## reaction ZrCl4(g) + 4 SiH2I2(g) → ZrSi2(s) + 2 SiCl2(g) + 4 H2(g) + 8 I(g)
RPBE//rev-vdW-DF2 results
remark: this method missed its lab check, putting depositions too far uphill
electronic reaction energy: 16.62 eV
reaction free energy with each gas at 1 bar (200 °C): 11.98 eV
reaction free energy with each gas at 1 bar (300 °C): 11.04 eV
reaction free energy with each gas at 1 bar (400 °C): 10.10 eV

## clean Si$_{0.5}$Ge$_{0.5}$(001)-(2×1) surface, band of the symmetric C-H stretch of CH3 bonded to Si (one mode per cell) at the reacting site after the step SiH3CH3(g) → SiH2CH3* + H* (at the two atoms of one dimer (bare Si and bare Si)), slab model with a cell area of 2.5 nm²
r2SCAN+rVV10 results
remark: the product may have lower forms
harmonic wavenumber: 3017 cm-1
anharmonic wavenumber (Morse estimate): 2890 cm-1
harmonic wavenumber with D in place of H: 2166 cm-1

## α-cristobalite SiO2(101) with 4.9 single silanols per nm², C atom (in C10H18HfNO; bonded to H, 2 C and Hf; one of 5 alike) of the adsorbed product of the step O-Hf(C5H5)(NMe2)2* + iPrOH → O-Hf(C5H5)(NMe2)(OiPr)* + HNMe2 (earlier: HfCp(NMe2)3 binds at O-H and loses NMe2 as HNMe2), coverage 0.61 per nm²
HSE06 ΔSCF on r2SCAN+rVV10 geometries results
remark: not checked against measurements; the product may have lower forms
core-level C 1s binding-energy shift (relative to C bonded to H, 2 C and Hf in gaseous HfCp(NMe2)3): 0.29 eV

## C [Fd-3m], Mg on C's site next to Sn on C's site, charge -1, spin 1/2, about C1 symmetry, nucleus: C with 3 C at 1.43 to 1.55 Å and 1 Mg at 1.82 Å, with the most spin
PBEsol on HSE06 geometries results
isotropic ¹³C hyperfine coupling a: 120 MHz
axial ¹³C hyperfine coupling b (A∥ = a + 2b): 40.2 MHz
net spin on the atom (in its Voronoi cell): 0.329 electrons

## uncovered (111) face of iridium, band of the Ir-C stretch of CH2 bonded to C and Ir (2 modes per cell) at the reacting site after the step ZnEt* → Zn* + Et* (earlier: ZnEt2 dissociates at its bond to Et), slab model with a cell area of 1.0 nm²
DFT-PBEsol results
remark: not checked against measurements; the product may have lower forms
infrared intensity (per cell, field normal to the surface): 0.1 km/mol

## an α-In2Se3-type monolayer of GaInSeTe2 (Te-Ga-Se-In-Te from the bottom), the polar form is the one with its fourfold metal below, in the reversed form with its fourfold metal above, on the polar form's lattice
HSE06 on r2SCAN+rVV10 geometries results
remark: not checked against measurements; the reversed form is unstable
calculated band gap: 1.40 eV

## substitutional Pd on the Ir site in amorphous Ir$_{45}$Ta$_{55}$, avg. over sites
RPBE on r2SCAN geometries results
remark: the same calculation in r2SCAN missed its lab check; a learned potential made the glass; only 2 sites gave a value; sites were chosen for an easy hop of the host's atom
activation energy of the vacancy hop relative to Ir's own (barrier difference less binding): -0.21 eV

## isolated Pt(ads) on biaxially strained Cu(100) (ε = −3%, compressive)
r2SCAN+rVV10 results
distance to the nearest Cu atom (at the easiest hop's saddle): 2.34 Å
height above the clean surface's outermost atom (at the easiest hop's saddle): 1.82 Å
Bader charge (at the easiest hop's saddle): -0.50 e
magnitude of its Hirshfeld spin moment (at the easiest hop's saddle): 0.00 μB

## gaseous Sc(OEt)3, name: triethoxoscandium
ωB97X-D3(BJ) results
zero-point energy: 5.734 eV

## Zn_Hf defect near the interface between amorphous HfO$_2$ and the amorphous InGa$_3$Zn$_2$O$_8$ beneath it, 1.3 Å from interface 2 in a-HfO$_2$, coordinated by 6 O
hybrid DFT (HSE06) results
remark: one site in one model; a metastable level; this method missed its lab check
vertical level above valence band of amorphous InGa3Zn2O8 (charge 0 to -1): 2.48 eV
relaxation energy after the vertical transition (charge 0 to -1): 1.27 eV
mass-weighted displacement ΔQ between the charge states (0/-1): 4.1 amu^½ Å

## cubic BAs [F-43m], Ti on B's site, net spin 0 μB at charge +1 and 1 μB at charge 0, in a metastable form at charge +1
hybrid DFT (HSE06) results
remark: such values missed their lab check
relaxation energy (charge +1, from the geometry of charge 0): 0.04 eV
Huang Rhys factor (charge +1, from the geometry of charge 0): 1.2
effective phonon energy (charge +1, along the +1/0 configuration coordinate): 30 meV
relaxation energy (charge 0, from the geometry of charge +1): 0.04 eV
Huang Rhys factor (charge 0, from the geometry of charge +1): 1.2
effective phonon energy (charge 0, along the +1/0 configuration coordinate): 30 meV

## non-crystalline In–Ga–Zn oxide with [In]:[Ga]:[Zn] = 1:3:2, Ga atom (bonded to 4 O; 2.75 Å from the defect) at interstitial H (charge -1; as H on metal; nearest metals In at 1.8 Å, In at 2.3 Å, Ga at 2.4 Å, Ga at 2.7 Å and Ga at 3.1 Å)
LAK on r2SCAN geometries results
remark: such values missed their lab check; a learned potential made the glass; usually not the lowest form at this charge; includes a lasting rearrangement of the glass
quadrupole coupling C_Q of ⁷¹Ga: -17.4 MHz